With TM, we obtain for the (11-20) face of strontium metatantalate (SrTa2O6) (space group P-31m) (10.6 Å thick) an EA of 3.30 eV. Calculations on In2Ga2As3Sb(010) surface (space group Cm) (8.4 Å thick) with r²SCAN yield an EA of 3.86 eV. With HSE06, we obtain for the (11-20) surface of CaCuAs (space group P-6m2) (4.1 Å film) an EA of 2.88 eV. Calculations on SrPbSe2(110) surface (space group P4/mmm) (18.4 Å thick) with PBEsol yield an EA of 3.18 eV. Calculations on cubic dizirconium carbide(001) surface (space group Fd-3m) (4.7 Å thick) with PBEsol yield an EA of 3.58 eV. With HSE12s+SOC, we obtain for the (100) surface of Ba2GaSnAs (space group P21/m) (7.5 Å film) an EA of 2.93 eV. Calculations on a freestanding sheet of Hf2S3Se (space group P21/m) (2-layer slab) with HSE06+D3 yield an EA of 4.93 eV. With HSE06+D3, we obtain for a sheet of B7N4P3 (space group Cm) (1 layer) an EA of 2.68 eV.